When a sheet of TiVSn2S8 [P2/m] (1 layer) is calculated with r2SCAN+D3(BJ), the cleavage energy is 0.3 J/m².
When half-Heusler ErPdBi is calculated with HSE, the net magnetic moment is 1.0 μB per atom.
When the tetragonal MnCo₄Ge₆ (001) surface [I-42m, #121] (12.8 Å thick film) is calculated with GGA-PBEsol, the work function is 5.0 eV.
We ran GGA-PBEsol on the tetragonal Cs₄RhO₄ (100) surface [I4/m, #87] (17.2 Å thick film) (remark: not the ground state) and found that its surface energy is 0.3 J/m².
When rhombohedral Hf₃ZrTiN₅ [R3m, #160] is calculated with GGA-PBEsol, the density of states within about 0.4 eV of the Fermi level is 0.322 states/eV per atom.
When orthorhombic Pt₂Pd₅Al [Pbam, #55] is calculated with r²SCAN, the density of states within about 0.4 eV of the Fermi level is 0.984 states/eV per atom.
When Ga substituting for Al (site 9 of 9) in PtAgCuAl9 [P4mm] (1 in 36) is calculated with r2SCAN+rVV10, the substitution energy is 0.1 eV.
When a Hf dopant on a Zr site in a sheet of ZrTiS₄ (on 1 of 6 sublattice sites) is calculated with r²SCAN, the lattice constant a is 3.560 Å, the lattice constant b is 6.167 Å, the height between the outermost atoms is 2.881 Å, the mean distance from the doped site to its 6 nearest neighbours is 2.524 Å and the change in area per atom is -0.249 %.
We ran MACE-MPA-0 (machine-learned potential) on the tetragonal WNi₃ (100) surface [I4/mmm, #139] (5.3 Å thick film) and found that its surface energy is 2.8 J/m².
We ran r²SCAN on Li substituting for Ga in TaMn2Ga [P4/mmm] (1 in 8) and found that its substitution energy is 1.3 eV.
We ran vdW-DF-cx on the orthorhombic La₃AuAg₃ (100) surface [Imm2, #44] (5.6 Å thick film) and found that its work function is 2.6 eV.
When the monoclinic LaTiO₃ (001) surface [C2/m, #12] (11.7 Å thick film) is calculated with r²SCAN, the surface energy is 1.5 J/m².